First-principles data

1. diamond cubic elemental silicon (Fd$\bar{3}$m), substitutional gold impurity, charge 0, spin 1/2, about C1 symmetry, nucleus: Si with 4 Si at 2.35 to 2.36 Å, 5.96 Å from the atom with the most spin: HSE06 (remark: not the lowest state that a search found; the ground state is unsure; the isotropic part lacks core polarization) ²⁹Si A-tensor principal component of least magnitude -12.6 MHz, ²⁹Si principal hyperfine coupling constant (intermediate in magnitude) -13.2 MHz, ²⁹Si principal hyperfine coupling constant of largest magnitude -23.6 MHz